{"compound": "TiGeO4", "space_group": "I-4m2", "system": "-2.4% biaxial strain in the (001) plane", "method": "HSEsol", "computed band gap [eV]": 4.2}
{"compound": "LaZrZn6", "space_group": "P-6m2", "method": "r2SCAN+D3(BJ)-ATM", "computed band gap [eV]": 0.0}